formula & system & method & remark & HOMO level of the slab's upper half relative to vacuum [eV] & E_LUMO − E_vac for the upper half of the slab [eV] \\
\hline
initially bare α-Al2O3(0001), after replacing 5.1 O per nm² by S & periodic surface cell, 1.37 nm² in area & HSE06//r2SCAN+rVV10 & a rebuilt layer, which a real surface needn't reach & -6.86 & -3.48 \\